* In2S2Te (Immm), on the lattice of Lu2S2Te: revTPSS density of states within about 0.2 eV of the Fermi level 0.157 states/eV per atom
* BNbO4 (I-4): DFT-PBEsol (remark: without LO-TO splitting) top optical phonon 1116 cm⁻¹
* Ta3Al2Si4 (C2): DFT-PBEsol volume 14.9 Å³ per atom
* KRhS2 (P-3m1): DFT-HSE06 theoretical smallest direct gap 2.507 eV
* Ga2CS (I-42d), -3.6% biaxial strain in the (100) plane, other dimensions held: DFT-r2SCAN (remark: doubtful: two programs disagree under PBEsol) energy relative to the unstrained cell 36.77 meV/atom
* NiCu2Al (F-43m): HSE12s bulk modulus 144 GPa
* Ti2WNi (Fm-3m), +1.5% uniaxial strain along [001]: DFT-r2SCAN lowest optical phonon at the zone centre (negative if imaginary) 186.2 cm⁻¹
* V2Ir3Si (P4/mmm): SevenNet-l3i5 (machine-learned potential) shear modulus (Hill average) 109.3 GPa, Young's modulus (Hill average) 293.8 GPa, elastic constant C11 463.1 GPa, elastic constant C12 199.2 GPa, elastic constant C13 252.4 GPa, elastic constant C33 489.2 GPa
* ordered Y3Zn2Al0.5Ga0.5 (C2/m): DFT-r2SCAN density 5.403 g/cm³, mean distance to the nearest neighbour 3.051 Å, lattice constant a 15.18 Å, lattice constant b 5.047 Å, lattice constant c 8.754 Å, β of the conventional cell 125.2 °
* ordered In0.25Ga0.25Al0.5Sb (I-4): DFT (LDA) (remark: doubtful: it includes the strain energy of another functional's geometry) energy of formation -0.11 eV per atom
* CdZn4Te5 (P3m1), -2% biaxial strain in the (0001) plane: DFT-HSE06 theoretical band gap 1.79 eV
* CuAlTe2 (copper aluminum ditelluride) (Pm), at 0.5 GPa: DFT (LDA) theoretical band gap 0.65 eV [experiment: CuAlTe2 (chalcopyrite, I-42d) at ambient pressure: band gap = 2.06 eV (300 K)]
* MgBeGe2Sb4 (I-4): SCAN0 theoretical smallest direct gap 1.382 eV
* ordered Sr0.5Ca0.5Se0.5Te0.5 (R3m): DFT-PBEsol elastic constant C13 29.58 GPa, elastic constant C33 70.00 GPa, elastic constant C44 35.06 GPa, Poisson's ratio (Hill average) 0.239, longitudinal speed of sound in a polycrystal 4.153 km/s, transverse speed of sound in a polycrystal 2.431 km/s
* SrSn2Se3 (Immm): optB86b-vdW volume 28.5 Å³ per atom
* MgAg2SiS4 (P-42m): LDA+SOC theoretical smallest direct gap 1.480 eV
* Ti2TaSn (Cmcm): HISS density of states within about 0.2 eV of the Fermi level 0.661 states/eV per atom
* ordered Na0.5Li0.5AuF4 (C2/m), +2.4% biaxial strain in the (001) plane: TASK theoretical smallest direct gap 3.067 eV
* Pd3InCu2 (P-3m1): WC volume 14.8 Å³ per atom
* Cd2Hg4SOTe4 (C2): DFT-r2SCAN energy of formation -0.33 eV per atom
* VAsO5 (vanadyl arsenate) (P4/nmm): PBEsol+U+D3(BJ)-ATM lowest optical phonon at the zone centre (negative if imaginary) -85.65 cm⁻¹, mean electronic relative permittivity 4.567, long-wavelength refractive index (mean over directions) 2.137, birefringence (extraordinary less ordinary index) -0.421
* TaAsO5 (P4/nmm), -2.4% uniaxial strain along [110]: DFT-PBEsol theoretical band gap 3.70 eV
* CaPd2Sn (R-3m), +3% uniaxial strain along [1-100]: DFT-r2SCAN lattice constant a 4.686 Å, lattice constant c 13.86 Å, density 7.189 g/cm³, mean distance to the nearest neighbour 2.748 Å, shortest distance from Sn to its first shell of neighbours 2.707 Å, longest distance from Sn to its first shell of neighbours 2.785 Å
* Pb3WO6 (C2/m): OFR2 mean electron mass 0.58 electron masses